r2SCAN + SOC gives Cs2CrSe2S (space group C2/c) an orbital moments (spins along b, Cr) of -0.007 μB, an orbital moments (spins along b, Se) of 0.010 μB, an orbital moments (spins along b, S) of 0.008 μB, an orbital moments (spins along [203], Cr) of -0.013 μB, an orbital moments (spins along [203], Se) of 0.008 μB and an orbital moments (spins along [203], S) of -0.003 μB. r2SCAN + SOC gives Ta3VMoSe10 (space group R3m) an orbital moments (spins along b, V) of 0.001 μB. r2SCAN + SOC predicts that LaYNi10 (space group Pmmm) has an orbital moments (spins along a, La) of -0.006 μB, an orbital moments (spins along a, Y) of -0.004 μB, an orbital moments (spins along c, La) of -0.007 μB and an orbital moments (spins along c, Y) of -0.005 μB. r2SCAN + SOC gives HfFeNiAl (space group F-43m) an orbital moments (spins along c, Fe) of 0.033 μB.